Computed values

Task: estimate the DFT (PBEsol) result for Hg7Se5Te2 (space group R3m).
Answer: formation energy from the elements -0.2 eV per atom

Q: What does HISS give for cubic TaNiSi (space group F-43m)?
A: The B0 is 217 GPa.

Task: estimate the hybrid DFT (HSE06) result for Ga7N3As4 (space group R3).
Answer: calculated VBM–CBM gap 1.3 eV

Q: What does r²SCAN+D3(BJ) give for Zr3Se4Te2 (space group P-3m1)?
A: The formation energy from the elements is -1.4 eV per atom.